First-principles data

ordered Sc0.5Ga0.5N (P3m1) | GW (G0W0@PBE) | theoretical energy band gap: 2.76 eV